Formula  Space group  Functional  Result  expt.
AgAlSe2  P3m1  MS2  calculated minimum direct energy gap 1.497 eV  AgAlSe2 (chalcopyrite, I-42d): band gap 2.55 eV
CrCo5  P-62m  SevenNet-l3i5 (machine-learned potential)  incompressibility 169 GPa  -